Simulation summary

Q: What does PBEsol on r²SCAN+rVV10 geometries give for a freestanding (111)-oriented monoclinic Hf0.5Zr0.5O2 (P21/c) thin film with a thickness of 6 cation layers (Hf/Zr alternating planes, bare surfaces, 2 La_Hf and 1 V_O per 49 Å² cell, dopants in the central layers) (remark: not checked against measurements)?
A: The La solution energy with hexagonal La2O3 as reactant and monoclinic HfO2 as product is 0.780 eV per La and the doping-induced change in vacuum-level offset (absolute value) is 0.47 eV.

Task: estimate the PBEsol on r²SCAN+rVV10 geometries result for a freestanding (111)-oriented monoclinic HfO2 (P21/c) thin film with a thickness of 6 cation layers (bare, doped with 1 La for Hf and 1 interstitial H per 49 Å² cell, dopants in the middle layers) (remark: not checked against measurements).
Answer: dopant solution energy (H2O and hexagonal La2O3 consumed, monoclinic HfO2 formed) 0.853 eV per La and doping-induced change in vacuum-level offset (absolute value) 0.04 eV

Q: What does r²SCAN on r²SCAN+rVV10 geometries give for a freestanding (001)-oriented monoclinic ZrO2 (P21/c) thin film with a thickness of 6 cation layers (2×1 in-plane supercell, bare slab, 1 La replacing Zr plus 1 F replacing O in a 54 Å² cell, dopants in the topmost cation layer) (remark: not checked against measurements)?
A: The La substitution energy, hexagonal La2O3 and HF consumed and monoclinic ZrO2 and H2O produced is -2.530 eV per La and the dopant-induced shift in the vacuum-level step ΔE_vac (dopant side minus far side) is -1.46 eV.

Task: estimate the LDA on r²SCAN+rVV10 geometries result for free-standing TiO2 in the rutile structure (P42/mnm, (110) slab, thickness = 6 cation layers) (p(2×1), clean surfaces, 2 La on Ti sites plus 1 O vacancy per 38 Å², dopants one cation layer below the surface) (remark: not checked against measurements).
Answer: solution energy (taking up hexagonal La2O3 and giving off rutile TiO2) 0.484 eV per La and dopant-induced shift in the vacuum-level step ΔE_vac (dopant side minus far side) 0.06 eV